{"formula": "ordered ZnS₀.₅Se₀.₅", "sg": "P-4m2, No. 115", "case": "neutral vacancy on the Zn sublattice (V_Zn), 32 atoms/cell", "xc": "DFT (PBEsol)", "average displacement of first-nearest-neighbor atoms away from the defect site [angstrom]": -0.122, "maximum change in position of a host atom [angstrom]": 0.207}
{"formula": "SnPb₂Se₃", "sg": "Immm, No. 71", "xc": "r2SCAN meta-GGA", "a [angstrom]": 4.331, "unit cell dimension b [angstrom]": 6.130, "length of lattice vector c [angstrom]": 13.00, "D_calc [g cm⁻³]": 7.408, "average distance from each atom to its closest neighbor [angstrom]": 3.043, "smallest interatomic separation [angstrom]": 3.020}
{"formula": "NiCoGe₂", "sg": "Pmn2₁, No. 31", "case": "(010) surface, film 10.7 angstroms in thickness", "xc": "DFT (PBE)", "work function Φ [eV]": 4.64}
{"formula": "HfZrTiSe6", "case": "sheet", "xc": "WC", "work function Φ [eV]": 5.27}
{"formula": "hexagonal germania", "case": "(0001) surface, film 13.4 angstroms in thickness", "xc": "DFT (PBE)", "computed electronic band gap [eV]": 3.26, "expt.": "bulk GeO2 (hexagonal, quartz type, P3121): band gap = 6.6 eV"}
{"formula": "NbTaO₅", "sg": "Pmc2₁, No. 26", "case": "F replacing O (F_O) (next to 1 Nb and 2 Ta), substitution level 1/20", "xc": "DFT (PBEsol)", "substitutional energy [eV]": -0.03}
{"formula": "2H-molybdenum disulphide", "sg": "P6₃/mmc, No. 194", "xc": "HSE06@PBE", "computed largest energy gap near the Fermi level [eV]": 1.407, "computed HOMO-LUMO gap [eV]": 1.407}
{"formula": "Al₂SrSi₂", "case": "(11-20)-cut slab, ≈8-Å-thick layer with the outermost Sr substituted by Ca, indices in the ordered crystal's lattice basis", "xc": "HSE03", "computed electronic band gap [eV]": 0.82}
{"formula": "SnZrS₂Se₂", "case": "2D sheet", "xc": "vdW-DF-C09", "computed electronic band gap [eV]": 0.00}
{"formula": "ordered PbS₀.₅Se₀.₅", "sg": "R-3m, No. 166", "case": "(11-20) surface, film 4.2 angstroms in thickness", "xc": "r2SCAN meta-GGA", "remark": "doubtful: it includes the strain energy of another functional's geometry", "specific surface energy [J m⁻²]": 0.23}
{"formula": "Ir₂CeP₂", "sg": "P4/nmm, No. 129", "case": "(100) surface, film 6.2 angstroms in thickness", "xc": "PET-OMat-S (machine-learned potential)", "specific surface energy [J m⁻²]": 1.19}
{"formula": "SrPd2As2", "sg": "P4/mmm", "case": "In substituting for Pd, 25% In", "xc": "revPBE", "near-Fermi-level density of states (DOS, window half-width ≈ 0.4 eV) [states/eV per atom]": 0.368}
{"formula": "Zr₂HfN₃", "sg": "P-3m1, No. 164", "case": "Nb replacing Zr (Nb_Zr), substitution level 1/8", "xc": "DFT (PBEsol)", "substitutional energy [eV]": 1.50}
{"formula": "TaK₂SbO₆", "sg": "Fm-3m, No. 225", "case": "N replacing O (N_O), substitution level 1/24", "xc": "DFT (PBEsol)", "substitutional energy [eV]": 5.09}
{"formula": "ordered Ta₀.₅Nb₀.₅C", "case": "(110)-cut slab, ~11 Å slab cut parallel to the {100} planes of the cubic parent structure", "xc": "DFT (PBEsol)", "a [angstrom]": 4.431, "unit cell dimension b [angstrom]": 4.449, "average distance from each atom to its closest neighbor [angstrom]": 2.167, "thickness t measured between outermost atomic centres [angstrom]": 9.041}
{"formula": "Al₂NiCo", "sg": "Pmc2₁, No. 26", "case": "(010) surface, film 9.8 angstroms in thickness", "xc": "revPBE", "work function Φ [eV]": 3.94}
{"formula": "ordered AlP₀.₄As₀.₆", "sg": "R3m, No. 160", "case": "neutral vacancy on the Al sublattice (V_Al) (site 3 of 5), 70-atom cell, chemical potentials of the pure elements", "xc": "PET-OMat-S (machine-learned potential)", "defect formation energy [eV]": 4.54}
{"formula": "NaCl-type gadolinium antimonide", "xc": "DFT (PBEsol)", "near-Fermi-level density of states (DOS, window half-width ≈ 0.4 eV) [states/eV per atom]": 0.333, "spin polarization ratio near the Fermi energy [%]": -41.54, "highest spin moment of any atom [μB]": 6.952}
{"formula": "Al₃BN₄", "sg": "P-43m, No. 215", "xc": "DFT (PBE)", "frequency of the highest optical mode at Γ in the computed cell [1/cm]": 754.6, "ΔE_mix vs. F-43m BN and F-43m AlN [meV/atom]": 219.1}
{"formula": "CrLiPBr", "sg": "P3m1, No. 156", "case": "(11-20) surface, film 7.0 angstroms in thickness", "xc": "HSEsol", "highest spin moment of any atom [μB]": 3.661}
{"formula": "PdCo", "sg": "R-3m, No. 166", "case": "neutral N interstitial (Nᵢ), supercell of 32 atoms, under palladium-rich conditions", "xc": "DFT (PBEsol)", "remark": "doubtful", "defect formation energy [eV]": 0.64}
{"formula": "Cr₂NCl", "sg": "P3m1, No. 156", "case": "(11-20) surface, film 4.7 angstroms in thickness", "xc": "DFT (PBEsol)", "remark": "doubtful", "near-Fermi-level density of states (DOS, window half-width ≈ 0.2 eV) [states/eV per atom]": 0.992}
{"formula": "VOTe", "sg": "Cmmm", "xc": "DFT (PBE)", "average volume per atom [A^3/atom]": 16.8}
{"formula": "Sn₃CuAu₂", "sg": "P-31m, No. 162", "xc": "PET-OMat-S (machine-learned potential)", "Hill shear modulus [GPa]": 21.66, "E_Hill [GPa]": 59.16, "C11 [GPa]": 90.68, "C12 [GPa]": 61.02, "C13 [GPa]": 56.42, "C33 [GPa]": 141.4}
{"formula": "WSSe", "sg": "P-6m2, No. 187", "case": "N replacing Se (N_Se), substitution level 1/8", "xc": "DFT (PBEsol)", "remark": "doubtful: it includes the strain energy of another functional's geometry", "substitutional energy [eV]": 0.44}
{"formula": "IrMn₃", "sg": "P6₃/mmc, No. 194", "case": "(0001) surface, film 4.0 angstroms in thickness", "xc": "DFT (PBEsol)", "remark": "doubtful", "average distance from each atom to its closest neighbor [angstrom]": 2.328, "distance between the top and bottom atomic planes of the slab [angstrom]": 1.960, "smallest interatomic separation [angstrom]": 2.296}
{"formula": "wurtzite zinc oxide", "case": "(10-10) surface, film 11.4 angstroms in thickness", "xc": "r2SCAN meta-GGA", "computed electronic band gap [eV]": 1.26, "expt.": "bulk ZnO (hexagonal, P63mc): band gap = 3.3 eV"}
{"formula": "rhombohedral perovskite LAO", "case": "(11-20) surface, film 10.7 angstroms in thickness", "xc": "r2SCAN meta-GGA", "average distance from each atom to its closest neighbor [angstrom]": 1.971, "distance between the top and bottom atomic planes of the slab [angstrom]": 10.06, "smallest interatomic separation [angstrom]": 1.806}
{"formula": "Heusler SnMnNi₂", "sg": "Fm-3m, No. 225", "case": "(110) surface, film 4.3 angstroms in thickness", "xc": "DFT (PBE)", "specific surface energy [J m⁻²]": 1.22}
{"formula": "ZnSiO₃ (zinc metasilicate)", "sg": "C2/m, No. 12", "case": "(100) surface, film 5.9 angstroms in thickness", "xc": "DFT (PBE)", "average distance from each atom to its closest neighbor [angstrom]": 1.729, "distance between the top and bottom atomic planes of the slab [angstrom]": 5.921, "smallest interatomic separation [angstrom]": 1.646}
{"formula": "LiCa4GaAs4", "sg": "Cm", "case": "(010) surface, 8.5 Å film", "xc": "PBE+D3(BJ)", "computed electronic band gap [eV]": 0.46}
{"formula": "TiGeSi", "case": "(010)-cut slab, ≈8-Å-thick layer with the outermost Ge substituted by Ta, indices in the ordered crystal's lattice basis", "xc": "DFT-LDA", "computed electronic band gap [eV]": 0.00}